- Fm-3m CaTe(100) on Cmcm YBO3(100): r2SCAN+rVV10 work of separation 0.823 J m-2, shortest interatomic distance across the interface 2.43 Å, interface dipole 1.59 eV
- Pm-3m TmTl(110) on R-3m SnSb2Te4(0001): r2SCAN+rVV10 with HSE06 band edges (remark: this method failed a lab check: a barrier's change between two metals on one substrate; 4f levels left out) n-type Schottky barrier height -0.197 eV, p-type Schottky barrier height 0.415 eV
- HgCdTe2 (001) [P-4m2] [zincblende (100)] deposited on Ca4P2O (001) [I4/mmm]: r2SCAN+rVV10 with HSE06 band edges valence band discontinuity ΔEv (positive if higher in HgCdTe2) 0.487 eV, conduction band discontinuity ΔEc (positive if higher in HgCdTe2) -1.12 eV
- β-AlIn0.5Ga0.5O3/β-In0.25Ga1.75O3 on β-Ga2O3(001): a dielectric-dependent hybrid + SOC (remark: this method failed a lab check: barrier for holes) valence band discontinuity ΔEv (positive if higher in β-AlIn0.5Ga0.5O3) 0.00501 eV
- P4/nmm PbBrF(001) on P63/mmc MoTe2(0001): r2SCAN+rVV10 work of separation 0.243 J m-2, shortest interatomic distance across the interface 3.80 Å, interface dipole -0.0475 eV
- CaI2/HfSSe heterobilayer: r2SCAN+rVV10 with HSE06 band edges (remark: this method failed a lab check: barrier for holes) valence band discontinuity ΔEv (positive if higher in HfSSe) 0.881 eV
- MgTe2 (110) [Pa-3] deposited on InSe (0001) [R3m]: r2SCAN+rVV10 with HSE06 band edges valence band discontinuity ΔEv (positive if higher in MgTe2) 0.336 eV, conduction band discontinuity ΔEc (positive if higher in MgTe2) 0.954 eV
- Cmcm FeAl6(100) on I4/mmm Ba2ZrO4(001): r2SCAN+rVV10 shortest interatomic distance across the interface 1.82 Å, interface dipole 3.48 eV